- Ac2SiBr2 (P-3m1), atomically thin sheet, 1 ML: rev-vdW-DF2 valence band maximum below the vacuum level 4.79 eV
- In3GaAl2N6(100) (C2), 9.9 Å thick film: MS0 valence band maximum below the vacuum level 5.26 eV
- Cd3Hg2S4Te(010) (Imm2), 8.5 Å thick film: DFT (r2SCAN) valence band maximum below the vacuum level 5.25 eV
- BaIn2Te4(100) (I422), 16.9 Å thick film: DFT-PBEsol valence band maximum below the vacuum level 5.32 eV